Within HSE, FeCo2Ni2 (space group I4mm) is found to have a D(E) averaged from about 0.4 eV below to about 0.4 eV above EF of 0.422 states/eV per atom, a spin polarization near the Fermi level of -47.47 % and a maximum atom-resolved spin moment of 3.198 Bohr magnetons.

A neutral As-on-Cu antisite defect (As_Cu) (4-fold site) in Ba2MgCu3As4 (space group P-4m2) (30-atom cell) was studied in HSE03, where its D(E) averaged from about 0.4 eV below to about 0.4 eV above EF equals 0.196 states/eV per atom.

Ni8Au (space group I4/mmm) was studied in r²SCAN, where its D(E) averaged from about 0.4 eV below to about 0.4 eV above EF equals 1.182 states/eV per atom, its spin polarization near the Fermi level equals -75.25 % and its maximum atom-resolved spin moment equals 0.804 Bohr magnetons.

A substitutional Ni impurity at the Pd site (Ni_Pd) in SrCa2Pd2 (space group P4/mbm) (1 in 12) was studied in GGA-PBEsol, where its D(E) averaged from about 0.4 eV below to about 0.4 eV above EF equals 0.451 states/eV per atom.

A substitutional Ge impurity at the Si site (Ge_Si) in Cr3Si-type Nb3Si (1 in 8) was studied in HSE12s, where its D(E) averaged from about 0.4 eV below to about 0.4 eV above EF equals 0.874 states/eV per atom.

A substitutional Al impurity at the Ge site (Al_Ge) (next to 3 Cu and 6 Sc) in ScCuGe (space group P31m) (1 in 9) was studied in r²SCAN, where its D(E) averaged from about 0.4 eV below to about 0.4 eV above EF equals 0.275 states/eV per atom.

Within GGA-PBEsol, a substitutional Se impurity at the N site (Se_N) (5-fold site) in Ta4N5 (space group I4/m) (1 in 20) is found to have a D(E) averaged from about 0.4 eV below to about 0.4 eV above EF of 0.218 states/eV per atom.

Within r²SCAN, a substitutional Cd impurity at the Si site (Cd_Si) in C54 TiSi2 (space group Fddd) (3.12% Cd) is found to have a D(E) averaged from about 0.4 eV below to about 0.4 eV above EF of 0.378 states/eV per atom.

A substitutional Pb impurity at the Ta site (Pb_Ta) in Ta2GaC MAX phase (1 in 16) was studied in r²SCAN, where its D(E) averaged from about 0.4 eV below to about 0.4 eV above EF equals 0.357 states/eV per atom.

A substitutional Cd impurity at the Cu site (Cd_Cu) in CsUCuS3 (space group Cmcm) (25% Cd) was studied in LDA, where its D(E) averaged from about 0.4 eV below to about 0.4 eV above EF equals 1.110 states/eV per atom, its spin polarization near the Fermi level equals 95.62 %, its M_tot per cell equals 8.999 Bohr magnetons and its maximum atom-resolved spin moment equals 1.908 Bohr magnetons.

Within GGA-PBEsol, a neutral Rh-site vacancy (V_Rh) (site 1 of 2) in Rh3Ni (space group I4/mmm) (32-atom cell) is found to have a D(E) averaged from about 0.4 eV below to about 0.4 eV above EF of 1.539 states/eV per atom, a spin polarization near the Fermi level of -6.05 % and a maximum atom-resolved spin moment of 0.705 Bohr magnetons.

A substitutional Ag impurity at the Zr site (Ag_Zr) in Al4Zr2C5 (space group R-3m) (1 in 6) was studied in MS-PBEl, where its D(E) averaged from about 0.4 eV below to about 0.4 eV above EF equals 0.245 states/eV per atom.